When monoclinic WO3 [P2_1/c] (applied [010]–[001] shear of +4.5%) is calculated with PBEsol, the calculated E_g is 1.45 eV. Experimentally, unstrained WO3 (P21/c) has a band gap of 2.6 eV.

When HfZr2Pt4Ge4 [Immm] is calculated with HSE06, the calculated E_g is 0.00 eV.